Computed values

Formula & Symmetry & System & Theory & Remark & Result \\
\hline
SrCa2YSe4 & P2/m & Ca_Se⁰ center (next to 3 Ca, 2 Sr and 1 Y), 32-atom cell, from the pure elements & MS0 & doubtful: it includes the strain energy of another functional's geometry & formation energy E_f 8.21 eV \\
Hf4RhPd & Cmmm & (100) surface, 6.9 Å film & DFT-PBEsol & - & surface energy γ 2.08 J m-2 \\
RuIrCo4 & Amm2 & - & DFT-PBEsol & - & lattice parameter a 4.088 Å; b lattice parameter 2.596 Å; lattice constant c 13.16 Å; crystal density 12.58 g/cm^3; average nearest-neighbor distance 2.463 Å; smallest interatomic separation 2.427 Å \\
ZrTi2WN2 & Amm2 & - & DFT-PBEsol & - & average volume per atom 12.8 Å3/atom \\
MgV3O4F4 & Pm & Vac_O⁰ center (site 3 of 4), 24-atom cell & MS-B86bl & - & net spin magnetisation per cell 12 μ_B; maximum atom-resolved spin moment 2.101 μ_B \\
IrNiSe4 & C2/m & - & r2SCAN+D3(BJ) & - & DOS near E_F (about ±0.4 eV) 0.411 states/eV per atom \\
CaF2-type NiSi2 & - & Cd_Si center, 1 in 32 & PET-MAD-S 1.6 (machine-learned potential) & - & substitution energy 0.55 eV \\
Ga2Al3N5 & Imm2 & Ge substituting for Ga, 1 in 10 & DFT-r2SCAN & - & lattice parameter a 3.127 Å; b lattice parameter 15.64 Å; lattice constant c 4.416 Å; mean dopant-site bond length (CN = 4) 1.887 Å; volumetric strain based on volume per atom 0.036 % \\
TlSe-type InGaTe2 & - & Fe_Ga center, 1 in 8 & DFT-r2SCAN & doubtful: a reported test of magnetic order or of stability may not show what is said of it & mean dopant-site bond length (CN = 4) 2.620 Å \\
Y4AuAg3 & P4/mmm & V_Ag⁰ center (site 1 of 2), 32-atom cell & DFT-r2SCAN & - & mean outward relaxation of the nearest neighbours around the defect -0.039 Å; largest host-atom relaxation distance 0.160 Å \\
Ca2SnO4 & Pbam & Mo_Ca center, 1 in 8 & DFT-PBEsol & doubtful: the moment doesn't fit the electron count, so bands are partly filled on this k-mesh & net spin magnetisation per cell 2.664 μ_B; maximum atom-resolved spin moment 1.625 μ_B \\
brownmillerite Ca2Al2O5 & - & Nb_Ca center, 1 in 8 & DFT-r2SCAN & - & net spin magnetisation per cell 3 μ_B \\
BeAg2SnSe4(1 0 0) slab & I-4 & 14.7 Å film & DFT-HSE06 & doubtful: it includes the strain energy of another functional's geometry & surface energy γ 0.79 J m-2 \\
Ti2Mo2N3 & I4/mmm & - & SevenNet-l3i5 (machine-learned potential) & - & G_VRH 83.68 GPa; E_Hill 221.9 GPa; single-crystal elastic constant C11 403.6 GPa; single-crystal elastic constant C12 120.9 GPa; single-crystal elastic constant C13 104.9 GPa; single-crystal elastic constant C33 441.6 GPa \\
Ba5SrO6 & C2/m & - & r2SCAN+D3(BJ)-ATM & - & E_f -2.84 eV/atom \\
ZrFeCo4 & F-43m & Pt_Fe center, 1 in 4 & MS-PBEl & doubtful: it includes the strain energy of another functional's geometry & substitution energy -1.12 eV \\
NbMo2S5Se & Cm & two-dimensional (2D) nanosheet, 1 layer & rev-vdW-DF2 & - & E_f -0.96 eV/atom \\
NbAsO5(1 0 0) slab & P4/n & 6.6 Å film & r2SCAN+D3(BJ)-ATM+SOC & - & E_vac − E_VBM 8.41 eV \\
HfZrNb2Si2 & I4mm & - & DFT-HSE06 & - & DOS near E_F (about ±0.2 eV) 0.386 states/eV per atom \\
Cs2AuBr7 & I4/mmm & - & r2SCAN+D3(BJ)+SOC & doubtful & hole eff. mass (directional harmonic avg.) 1.169 m₀ \\
Cs2PtCl2Br2 & Pmm2 & Se_Br center, 1 in 8 & r2SCAN+D3(BJ) & - & net spin magnetisation per cell 1 μ_B; maximum atom-resolved spin moment 0.378 μ_B \\
CsKMg2As2 & P4mm & - & DFT-PBEsol & - & hole eff. mass (directional harmonic avg.) 0.589 m₀; G_VRH 14.97 GPa; E_Hill 36.52 GPa; single-crystal elastic constant C11 62.39 GPa; single-crystal elastic constant C12 7.22 GPa; single-crystal elastic constant C13 12.45 GPa \\
TiPd12Sn3 & P4/mmm & V_Pd⁰ center (site 5 of 5), 32-atom cell & DFT-r2SCAN & - & DOS near E_F (about ±0.4 eV) 0.303 states/eV per atom \\
Rh3Pt & P63/mmc & neutral Pt vacancy, 24-atom cell & DFT-HSE06 & - & DOS near E_F (about ±0.4 eV) 1.262 states/eV per atom \\